DFT results

tetragonal Cs2MnF4 in No. 139 was studied in PBEsol, where its Debye temperature (elastic) equals 213.7 K.